| compound | space group | case | functional | largest lasting moment of a d shell in the paramagnet [μB] | largest instantaneous moment of a d shell [μB] | mass enhancement of the quasiparticles |
|---|---|---|---|---|---|---|
| WRhNi<sub>6</sub> | #139 | (100) surface, 3.6 Å thin film | PBEsol+DMFT | 0.477 | 1.261 | 2.213 |